DFT results

## wurtzite GaN with 4.17% Sr and 4.17% Ti on the cation sublattice, zero pressure, one Ga44Sr2Ti2N48 SQS
LDA results
remark: the same calculation in r2SCAN+rVV10 missed its lab check
optical dielectric constant normal to the c-axis: 5.96
ε_∞ parallel to c: 6.16

## Si-O bond-breaking step in wet etching of Ga silicate by aqueous H3PO4 (cluster model Si(OH)3-OGa(OH)2(H2O)), 3 extra explicit H2O, [etchant] = 1 M, associative alternative to the lowest pathway found
PBE0-D3(BJ)/SMD//B3LYP-D4 results
remark: this method missed its lab check; the metal has fewer neighbors than in many solids, so may react far more easily than its film; the metal may hold too few waters; forms with a further bridge, which can be much lower, were left out
largest free energy barrier at 25 °C measured from the reactants or any preceding minimum: 58.9 kJ mol⁻¹

## the gas-phase reaction InH3 → InH + H2
transition-state theory on r2SCAN-D4//PBE0-D3(BJ) results
remark: not checked against measurements
log10[k∞(200 °C)/s⁻¹]: -8.7
log10[k∞(300 °C)/s⁻¹]: -4.7
log10[k∞(400 °C)/s⁻¹]: -1.9

## 4-atom Au cluster on the Ru(0001) surface, no chemical reaction with the support
RPBE results
remark: the same calculation in r2SCAN+rVV10 missed its lab check; a larger cell may hold a lower, longer shape
energy of the heaped or upright form less the flat-lying form: 0.49 eV

## a Si dangling bond (backed by three C) near the interface of Al2O3 on 4H-SiC(0001), 0.9 Å into the 4H-SiC from interface 1, the Si face, (0001), of 4H-SiC against Al2O3, total charge 0, reaction: Si• + H2 → Si-H + H
HSE06 results
remark: one path at one site in one model; the end was held apart, and is no minimum; this method missed its lab check
reaction energy, ΔE: 0.26 eV

## heterostructure of SiO2 on 4H-SiC with (11-20) substrate orientation, O atom (bonded to 3 Si at 1.81 to 1.85 Å; 4.5 Å from the defect's centre; 0.5 Å into the amorphous SiO2 from the interface) at an O vacancy (charge +1; spin moment 1 μB; 0.6 Å into the amorphous SiO2 from the interface) in a stack
PBEsol ΔSCF on HSE06 geometries results
remark: atoms' shifts narrowly missed their lab check; one small model of the interface; the mean of any spin-split line
O 1s BE shift (reference: mean peak position inside the amorphous SiO2, defect absent): 1.46 eV

## splitting of chemisorbed SiF2I into adsorbed SiF2 and an iodine adatom on Si-terminated TaSi2(10-12)
harmonic transition-state theory on optB88-vdW//rev-vdW-DF2 results
remark: the same calculation in rev-vdW-DF2 missed its lab check on barriers
log10 k_fwd (s⁻¹) at 200 °C: 11.1
log10 k_fwd (s⁻¹) at 300 °C: 11.4
log10 k_fwd (s⁻¹) at 400 °C: 11.6

## OH-terminated amorphous SiO2 (4.1 OH/nm²), reaction O-SiPh(OMe)2* + H2O → O-SiPh(OH)(OMe)* + MeOH (co-reactant's ligand exchange; following O-H* + SiPh(OMe)3 → O-SiPh(OMe)2* + MeOH; the grafted Si is bonded to one O of the surface), lateral cell area of 1.45 nm²
r2SCAN+rVV10 results
remark: one patch of a glass that a learned potential made
length of the newly formed Si-O bond in the product: 1.65 angstrom
length of the newly formed H-O bond in the product: 0.98 angstrom

## anatase TiO2 with 1 Sb for Ti and 1 N for O in 8 formula units, lowest arrangement found, stress-free, space group Cm, the ideal anatase cell's axes a ≤ b
LDA results
remark: the same calculation in PBEsol on the r2SCAN+rVV10 structure missed its lab check
high-frequency dielectric constant along a: 6.40
ε^∞_bb: 6.78
optical dielectric constant along the c axis: 6.32

## gaseous AsFCl2⁺, doublet, cation of: dichlorofluoroarsine
ωB97X-D3(BJ) results
Hirshfeld charge on As: 0.71 e
Hirshfeld charge on F: -0.07 e
Hirshfeld charge q(Cl) per atom: 0.18 e
Hirshfeld spin on As: 0.49
Hirshfeld spin on F: 0.09
Hirshfeld spin on each Cl: 0.21

## silicon–bismuth neutral-atom pair in isolation, lowest electronic state found, unrestricted calculation
scalar-relativistic LDA results
remark: unlike r2SCAN's
difference between the numbers of majority- and minority-spin electrons at 0.5 Å: 1

## amorphous In-Ga-Zn oxide (In:Ga:Zn = 1:1:4), O atom (bonded to 1 Ga and 2 Zn; to 1 In, 1 Ga and 2 Zn without the defect; 2.83 Å from the defect) at an O vacancy holding one H (charge -1; as H on metal; the missing O was bonded to 1 In and 2 Zn; nearest metals Zn at 1.9 Å, Zn at 1.9 Å, In at 2.5 Å, Zn at 3.0 Å and Ga at 3.1 Å)
r2SCAN results
remark: not checked against measurements; a learned potential made the glass; metals trap two of the electrons, and in HSE06 such forms are almost never as stable as charge +1; includes a lasting rearrangement of the glass; without the cell's charged background, about 0.2 eV higher per unit of positive charge; with the core hole its sign may differ
initial-state ΔBE(O 1s) vs. the O mean in the defect-free film: -0.03 eV
initial-state O 1s core-level binding energy shift relative to the same atom in the defect-free structure: -0.18 eV